Q: What does r²SCAN with HSE06 band edges give for interstitial S in Ag4P2S7 in C2/c?
A: The E_ZPL (hole capture, initial charge -2) is 1.76 eV, the Franck–Condon shift for hole capture at charge -2 is 0.51 eV, the luminescence peak if a centre of charge -2 captures a hole radiatively is 1.25 eV and the full width at half maximum of the emission band at room temperature for hole capture at charge -2 is 0.39 eV.

Task: estimate the DFT-HSE06 result for the (0001) surface of ilmenite-type MnSnO3 in R-3 (ending in Mn over 3 O, from the bulk band edges).
Answer: electron affinity (EA) 3.1 eV

Q: What does DFT-HSE06 give for the (10-17) ilmenite-type ZnMnO3 surface (O-terminated, with ZnO and Mn beneath, from the bulk band edges)?
A: The electron affinity (EA) is 4.7 eV.

Q: What does DFT-HSE06 give for Ba on Hf's site next to N on O's site in monoclinic HfO2 in P21/c (remark: Ba_Hf–N_O(+4) may not be converged; the host may rearrange around Ba_Hf–N_O(+4); shallow levels aren't counted)?
A: The most positive stable net charge is 4 e.